AgZr4Hf in P4/mmm, No. 123, (110) surface plane, thickness t = 6.6 Å by HISS → WF 3.80 eV
Ca4AgCuN2 in Amm2, (110) surface, 7.1 Å film by DFT-r2SCAN → WF 3.41 eV
GaNb4Ge in P4/mcc, No. 124, (101) surface plane, thickness t = 6.0 Å by DFT-r2SCAN → WF 3.90 eV
CoZrC in P-62m, No. 189, (10-10) surface plane, thickness t = 20.6 Å by r2SCAN+rVV10 → WF 3.42 eV
ScNiGa2 in Cmcm, (010) surface, 18.9 Å film by DFT-HSE06 → WF 3.34 eV
Hf3Co2Ge4 in C2/m, No. 12, (010) surface plane, thickness t = 4.0 Å by DFT (LDA) → WF 4.60 eV
PdRu5Zr6 in Immm, No. 71, (001) surface plane, thickness t = 6.9 Å by WC → WF 3.83 eV
MoTa7, (100) thin film, ~9 Å thick ({110} of the parent cubic lattice), outermost Mo replaced by Mn by DFT-r2SCAN → WF 4.75 eV
MnPSe4 in C2/m, sheet, 2 layers by DFT-PBEsol → WF 5.26 eV
AlIrRuZr in F-43m, No. 216, (110) surface plane, thickness t = 6.6 Å by DFT-HSE06 → WF 4.25 eV
ZnAg2Ca3 in P4/mmm, No. 123, (110) surface plane, thickness t = 10.2 Å by DFT-HSE06 → WF 2.96 eV
In2RhMg in Cmcm, No. 63, (001) surface plane, thickness t = 4.2 Å by DFT-HSE06 → WF 3.45 eV
VTi2WC4, (11-20) thin film, ~8 Å thick, outermost Ti replaced by Hf by SOGGA → WF 3.81 eV
WMoCrC3 in P3m1, (11-20) surface, 5.7 Å film by DFT-PBEsol → WF 4.47 eV
arsenopyrite-type FeAsSe, (010) surface plane, thickness t = 14.5 Å by HLE16 → WF 5.72 eV
Mn2ZnC in R-3m, (11-20) surface, 7.0 Å film by HISS (remark: doubtful) → WF 4.18 eV